{"compound": "ordinary Si–N bond near the interface between the Si3N4 film and the polar surfaces of Al0.25Ga0.75N", "system": "1.1 Å into the amorphous Si3N4 from interface 2, the N face, (000-1), of Al0.25Ga0.75N against Si3N4, total charge 0, reaction: Si-N + H2O → Si-OH + H-N", "method": "HISS + transition-state theory with a kT/h prefactor", "remark": "one path at one site in one model; the bonds that change differ from those named; an end point may not be fully relaxed; may include a change elsewhere in the stack; more than one step, with one saddle converged; not checked against measurements", "decadic logarithm of the forward rate constant in 1/s, corrected for zero-point energy, at 125 °C": -11.0, "decadic logarithm of the forward rate constant in 1/s, corrected for zero-point energy, at 400 °C": -1.0}
{"compound": "amorphous Ga-Zn oxide (Ga:Zn = 1:1)", "system": "O atom (bonded to 1 Ga and 3 Zn at 1.88 to 2.10 Å), defect-free, quenched sample 4", "method": "HSE06 on r2SCAN geometries", "remark": "such values missed their lab check; a learned potential made the glass", "¹⁷O quadrupolar coupling constant C_Q [MHz]": 2.07}
{"compound": "tetragonal (P42/nmc) HfO2:Er with Er at a cation-site fraction of 6.25% and compensating V_O at an O-site fraction of 1.56%", "system": "+2% biaxial strain relative to the polar phase's (111) plane, lowest-energy orientation for this phase, one Hf30Er2O63 SQS cell", "method": "HSE06 on r2SCAN+rVV10 geometries", "remark": "the same calculation in r2SCAN+rVV10 missed its lab check; the tetragonal cell is distorted, and is tetragonal only on average", "film energy relative to the polar orthorhombic phase (Pca2_1) film [meV per formula unit]": 16.0}
{"compound": "germanium-doped α-Ga2O3 (R-3c), 3.12% Ga-site substitution, 1.3×10²¹ cm⁻³", "system": "neutral dopants in a periodic supercell, undoped r2SCAN lattice parameters, without SOC", "method": "HSE06 on r2SCAN geometries", "remark": "not checked against measurements", "EF − EC (undoped host with the same number of electrons in jellium) [eV]": 1.335}
{"compound": "La/P co-substituted anatase TiO2 with 1 La and 1 P on the Ti sublattice per 16 f.u.", "system": "energetically preferred among sampled configurations, mechanically free", "method": "HSE06 on r2SCAN+rVV10 geometries", "remark": "the same calculation in r2SCAN+rVV10 missed its lab check; the rutile cell is partly reconstructed; the rutile cell can't hold a distortion that may lower it; these methods wrongly put other TiO2 phases below rutile", "total energy with respect to the rutile phase [meV per formula unit]": -90.5}
{"compound": "formation of PtH(SiCl3)Cl2(CO)2 from PtCl2(CO)2 and SiHCl3 by gas-phase oxidative addition", "method": "ωB97M-V//ωB97X-D3(BJ)", "remark": "this method missed its lab check on activation energies", "enthalpy barrier at 298 K with respect to the free reactants on the singlet potential energy surface [kJ/mol]": 99.8}
{"compound": "interstitial La in amorphous Al3O3N", "system": "Fermi energy at midgap", "method": "DD-PBE0 on r2SCAN geometries", "remark": "not checked against measurements; a learned potential made the glass", "preferred charge state [e]": 3}
{"compound": "amorphous In-Zn-O with In:Zn = 5:1", "system": "O atom (bonded to 4 In at 2.10 to 2.41 Å), defect-free, melt-quenched sample 7", "method": "r²SCAN", "remark": "such values missed their lab check; a learned potential made the glass; the sign means little, as η is near 1", "¹⁷O quadrupolar coupling constant C_Q [MHz]": 3.18, "quadrupole asymmetry parameter η": 0.92}
{"compound": "cleavage of the Si–Si bond in the Si cluster model Si(SiH3)2(OH)-SiH3 by aqueous OH⁻", "system": "without additional explicit water molecules, etchant 1 mol L⁻¹, associative route", "method": "ωB97M-V/C-PCM//B3LYP-D4", "remark": "this method missed its lab check; the change with temperature is unreliable; with so few waters the barrier may be far off", "log10 of the Eyring rate constant per bond (s⁻¹) at 80 °C and 1 M etchant": 4.4}
{"compound": "gas-phase ligand-transfer reaction leading from IrF6 + Al(N(CH3)2)3 to Ir(N(CH3)2)F5 + Al(N(CH3)2)2F", "method": "ωB97X-D3(BJ)", "remark": "spin-contaminated", "r_Ir–N (new bond in product 1) [Å]": 1.94, "MBO(Ir–N) for the new bond in the first product": 0.92, "first product's Hirshfeld charge on iridium [e]": 0.67}
{"compound": "Y2Si2O7 in the amorphous state", "system": "one H2 molecule, at one cell's bottleneck, in a ring of 3 Y, 2 Si and 5 O atoms, centred 1.8 Å from the nearest atom of the undisturbed glass, closest contact H to O 1.93 Å, at the transition state", "method": "r2SCAN+rVV10", "remark": "a learned potential made the glass; bonds of the glass change", "highest harmonic frequency of the guest (host atoms fixed) [cm⁻¹]": 4330, "ω_harm of the guest (2nd highest mode, fixed host) [cm⁻¹]": 1030, "3rd highest harmonic frequency of the guest (host atoms fixed) [cm⁻¹]": 950, "4th highest harmonic normal-mode frequency of the gas species with the glass network fixed [cm⁻¹]": 670, "5th highest harmonic normal-mode frequency of the gas species with the glass network fixed [cm⁻¹]": 390}
{"compound": "Sn-O bond breaking by F⁻(aq) in SnO2 modeled as a Sn(OH)3-OSn(OH)3 cluster", "system": "microsolvated by 4 extra waters, 1 mol/L etchant, metal binds the entering ligand first", "method": "ωB97M-V/SMD//B3LYP-D4", "remark": "this method missed its lab check; includes the metal's uptake of water; the metal may hold too few waters; forms with a further bridge, which can be much lower, were left out", "Gibbs free energy of the reactant complex relative to the separated reactants at 25 °C [kJ/mol]": -97.1, "Gibbs free energy change at 25 °C from the separated reactants to transition state 1 (Sn-F bond-forming step) [kJ/mol]": -67.8, "relative free energy of the pre-cleavage intermediate carrying a new non-aqua ligand on the metal (25 °C, sum of isolated reactants set to zero) [kJ/mol]": -137.2, "G(TS2) − G(separated reactants) for the Sn–O bond-breaking step at 25 °C [kJ/mol]": -81.4, "Gibbs energy ΔG of the post-reactive complex relative to the reactants at infinite separation (25 °C) [kJ/mol]": -112.4}